Compound & Space group & System & Theory & Remark & Result \\
\hline
Na3AgTe & P63/m & - & HSE06 & doubtful & density of states within about 0.2 eV of the Fermi energy 0.186 states/eV per atom \\
IrCr$_{7}$ & I4/mmm & - & WC & doubtful: the run may have ended in a false, metastable or unconverged electronic or spin state & density of states within about 0.2 eV of the Fermi energy 1.414 states/eV per atom; largest atomic spin magnetic moment 0.000 Bohr magnetons \\
Ga$_{3}$NPAs & P3m1 & pressurized to 5 GPa & HLE17 & - & density of states within about 0.2 eV of the Fermi energy 0.074 states/eV per atom \\
Au$_{2}$YGe$_{2}$ & I4/mmm & constrained to the YPd$_{2}$Ge$_{2}$ lattice & r²SCAN+rVV10 & - & density of states within about 0.2 eV of the Fermi energy 0.222 states/eV per atom \\